C6H6BIO2 (P-1), at 0.5 GPa
functional: HSE06+D3
calculated band gap E_g: 4.36 eV

Ti3Sn2N5 (C2/m), -3% biaxial strain in the (010) plane
functional: r²SCAN
calculated band gap E_g: 0.00 eV